We ran PET-OMat-S (machine-learned potential) on LuIn2GaO6 [P-6m2] (remark: without LO-TO splitting) and found that its ω_max(Γ) is 657 cm⁻¹. We ran r2SCAN meta-GGA on Li3Cl2At [Imm2, No. 44] (remark: without LO-TO splitting) and found that its ω_max(Γ) is 376 cm⁻¹. When Pt5Au [P4/mmm] (+2.4% biaxial strain in the (001) plane) is calculated with BEEF-vdW (remark: without LO-TO splitting), the ω_max(Γ) is 170 cm⁻¹. When RbTl2NbSe4 [I-42m, No. 121] (at 2 GPa) is calculated with r2SCAN meta-GGA (remark: without LO-TO splitting), the ω_max(Γ) is 317 cm⁻¹. When K2MgH3F [Immm, No. 71] (-1% biaxial strain in the (001) plane) is calculated with r²SCAN+D3(BJ) (remark: without LO-TO splitting), the ω_max(Γ) is 1325 cm⁻¹. We ran r2SCAN meta-GGA on InB2P2Sb [P3m1] (remark: without LO-TO splitting) and found that its ω_max(Γ) is 694 cm⁻¹. We ran DFT (PBEsol) on ordered Hf0.5Zr0.5O2 [P-42_1m, No. 113] (remark: without LO-TO splitting) and found that its ω_max(Γ) is 778 cm⁻¹. When CdZnTe2 [P3m1] (on the lattice of PbZnTe2) is calculated with r²SCAN+rVV10 (remark: without LO-TO splitting), the ω_max(Γ) is 205 cm⁻¹. We ran PET-OMat-S (machine-learned potential) on Sc3IrGaAl2Ge2 [Amm2, No. 38] (remark: without LO-TO splitting) and found that its ω_max(Γ) is 357 cm⁻¹. We ran DFT (PBEsol) on Ba3Mg2Cu2P4 [P-3m1, No. 164] (remark: without LO-TO splitting) and found that its ω_max(Γ) is 324 cm⁻¹. When In3Au4Sn [Im-3m] is calculated with DFT (PBEsol) (remark: without LO-TO splitting), the ω_max(Γ) is 123 cm⁻¹. When BaVNiP2 [I-4m2, No. 119] (-0.8% biaxial strain in the (110) plane) is calculated with r2SCAN meta-GGA (remark: without LO-TO splitting), the ω_max(Γ) is 415 cm⁻¹. When Na2HgSiSe4 [I-42m, No. 121] is calculated with HISS (remark: without LO-TO splitting), the ω_max(Γ) is 454 cm⁻¹. We ran HSE06 hybrid DFT on Y2CuO2 [I4/mmm, No. 139] (remark: without LO-TO splitting) and found that its ω_max(Γ) is 534 cm⁻¹. We ran PET-OMat-S (machine-learned potential) on ReCrB2 [Amm2, No. 38] (remark: without LO-TO splitting) and found that its ω_max(Γ) is 732 cm⁻¹. When LuScV2O8 [I-4m2, No. 119] is calculated with r2SCAN meta-GGA (remark: without LO-TO splitting), the ω_max(Γ) is 940 cm⁻¹.